{"compound": "C7H4I2O", "space_group": "P2_1", "method": "LDA", "remark": "doubtful: it includes the strain energy of another functional's geometry", "heat of formation [eV/atom]": -0.07}
{"compound": "ordered Ga0.8Al0.2Sb", "space_group": "Cm", "method": "TPSS", "remark": "doubtful: it includes the strain energy of another functional's geometry", "heat of formation [eV/atom]": -0.12}
{"compound": "V2Se3SH2", "space_group": "R3m", "method": "LDA", "remark": "doubtful: it includes the strain energy of another functional's geometry", "heat of formation [eV/atom]": -0.75}
{"compound": "Au3Te6BrCl2", "space_group": "P1", "method": "LDA", "remark": "doubtful: it includes the strain energy of another functional's geometry", "heat of formation [eV/atom]": -0.22}
{"compound": "cubic quadruple perovskite SrMn7O12", "method": "AM05", "remark": "doubtful: it includes the strain energy of another functional's geometry", "heat of formation [eV/atom]": -1.73}
{"compound": "In2BiS4", "space_group": "Imma", "method": "PET-MAD-S 1.6 (machine-learned potential)", "remark": "doubtful: it relaxed to a cell whose proportions differ from the given one's by over 8%", "heat of formation [eV/atom]": -0.56}
{"compound": "Hf2Pt3Mn3", "space_group": "Pmmm", "method": "r2SCAN", "heat of formation [eV/atom]": -0.74}
{"compound": "VMoCo8", "space_group": "P4/m", "method": "SevenNet-0 (machine-learned potential)", "heat of formation [eV/atom]": -0.13}
{"compound": "LiTePSe", "space_group": "R3m", "method": "PET-MAD-S 1.6 (machine-learned potential)", "heat of formation [eV/atom]": -0.25}
{"compound": "Mg2Zn2TeS3", "space_group": "Cm", "method": "HSE06", "heat of formation [eV/atom]": -1.12}
{"compound": "ordered InP0.375Sb0.625", "space_group": "P3m1", "method": "HSE06", "remark": "doubtful: it includes the strain energy of another functional's geometry", "heat of formation [eV/atom]": -0.20}
{"compound": "Mg2CdPbSeTe3", "space_group": "Pm", "method": "PBEsol", "heat of formation [eV/atom]": -0.58}
{"compound": "KSrSb", "space_group": "P4/nmm", "method": "PET-OMAD-S+D3(BJ) (machine-learned potential)", "heat of formation [eV/atom]": -0.75}
{"compound": "Cs2SF2Br4", "space_group": "I4/mmm", "method": "r2SCAN", "heat of formation [eV/atom]": -1.45}
{"compound": "Cd3BeS3Se", "space_group": "P4/mmm", "method": "PBEsol", "heat of formation [eV/atom]": -0.36}
{"compound": "Ti4Ge3O", "space_group": "Cmmm", "method": "HSE06", "heat of formation [eV/atom]": -0.78}